DFT results

According to r2SCAN, an unsupported (100) film with a thickness of 1.11 nm, made of iridium monosilicide (space group Pnma, orthorhombic) (12-atomic-layer slab, both surfaces Si-terminated, unrelaxed spacing of 1.00 Å to the subsurface Ir layer, T = 300 K, transport along [001]) (remark: not checked against measurements) has a ballistic conductance per width of 7.06 G₀/nm, a ballistic conductance per cross-sectional area of 0.493 ×10¹⁵ S/m², a ratio to the bulk's ballistic conductance per area of 1.55 and a ratio to the bulk's conductivity (at the same constant relaxation time) of 1.49.
According to CCSD(T)//PBE0-D3(BJ), the gas-phase reaction InF2Cl → InFCl + F (remark: not checked against measurements) has a bond dissociation enthalpy at 298 K of 431.1 kJ/mol.
According to rev-vdW-DF2, solid Al2(C4H7O3)2(Me)4 (C4H7O3 has SMILES COC(=O)C(C)[O-]) (molecular crystal, space group P21/c, Z = 2 in the primitive cell, hypothetical structure based on the Ga analogue) has a density of 1.298 g/cm³, a lattice constant along the unique axis of 8.125 Å and a lowest optical phonon wavenumber at Γ of 29 cm-1.
According to ωB97M-V//ωB97X-D3(BJ), the gas-phase EI fragmentation PbOF + e⁻ → [PbF]⁺ + O + 2e⁻ (remark: not checked against measurements) has a thermochemical threshold energy at 0 K of 10.22 eV.
According to HSE06, Pca2_1 ZrO2:(La,Si) with 6.25% La and 3.12% Si on the cation sublattice and 1.56% charge-compensating V_O on the O sublattice (σ = 0, single SQS configuration, Zr29La2SiO63) (remark: not checked against measurements; the polar phase is strongly distorted) has a calculated band gap (counting any defect levels) of 5.2 eV.
At the r2SCAN level, an O atom (bonded to 3 In; 3.30 Å from the defect) at an O vacancy holding one H (charge -1; as H on metal; the missing O was bonded to 3 In; nearest metals In at 1.4 Å, In at 1.9 Å, In at 2.3 Å, In at 3.1 Å and In at 3.8 Å) in amorphous In2O3 (remark: not checked against measurements; a learned potential made the glass; metals trap two of the electrons, and in HSE06 such forms are almost never as stable as charge +1; without the cell's charged background, about 0.2 eV higher per unit of positive charge; with the core hole its sign may differ) shows an initial-state O 1s binding-energy shift (relative to its element's mean in the defect-free film) of -0.49 eV and an initial-state O 1s binding-energy shift (relative to the same atom without the defect) of -0.09 eV.
According to r2SCAN, an unsupported Ø 0.47 nm nanowire with [111] axial orientation, made of silver (space group Fm-3m, cubic) (7 atoms/cell) (remark: magnetic here, unlike the bulk, perhaps spuriously; another spin state competes) has a largest atomic magnetic moment of 0.06 μB, a lowest atomic magnetic moment (negative if opposed to the largest) of 0.01 μB and a net sum of the atomic magnetic moments (per 7-atom cell) of 0.37 μB.
At the optB88-vdW//rev-vdW-DF2 level, dmap adsorbed on Al-terminated θ-CuAl2(001) (dmap: 1-dimethylamino-2-propoxide) (remark: the same calculation in rev-vdW-DF2 missed its lab check) shows a formation energy (against CH4(g), H2O(g), NH3(g) and H2(g)) of 1.87 eV.